Crystal, Symmetry, Method, Remark, ΔEf [eV/atom], experiment
Ta2RuN3, P-62m, DFT-r2SCAN, -, -0.86, -
Au3Rb2CsAs2, "R-3m, #166", r2SCAN+D3(BJ), doubtful: it includes the strain energy of another functional's geometry, -0.58, -
Cu2SrBaGe6, "Amm2, #38", DFT-PBEsol, -, -0.40, -
NiCo8Fe2Mn, "Cmm2, #35", DFT-HSE06, doubtful: it includes the strain energy of another functional's geometry, 0.00, -
TiPtNi3Si3, "Cmm2, #35", DFT-HSE06, doubtful: it includes the strain energy of another functional's geometry, -0.45, -
GaCu2Ca2, "Immm, #71", DFT-HSE06, doubtful: it includes the strain energy of another functional's geometry, -0.27, -
W2SeTe3, "P2_1/m, #11", vdW-DF2, -, 0.04, -
θ-Al2O3, C2/m, AM05, doubtful: it includes the strain energy of another functional's geometry, -3.02, "Al2O3 (α, R-3c): formation enthalpy -1675.7 kJ/mol"
GaRhZr4, "I422, #97", OFR2, doubtful: it includes the strain energy of another functional's geometry, -0.53, -
HgAl2Te2Se2, P1, DFT-r2SCAN, -, -0.64, -
Ca3BaGe2, "Pmc2_1, #26", DFT-PBEsol, -, -0.62, -
Ag4CdHgBr8, Amm2, DFT-HSE06, -, -0.68, -